GLLB-SC predicts that monoclinic SnGe3Se4 (Pm) (ε_biax = +3% in the (001) plane) has an electron effective mass of 0.31 m_e.
r2SCAN predicts that stannite Cu2HgGeS4 (I-42m) (uniaxial strain ∥ [110]: +1.5%) has an energy relative to the unstrained cell of 1.186 meV/atom and a uniaxial stress, positive in tension of 1.289 GPa.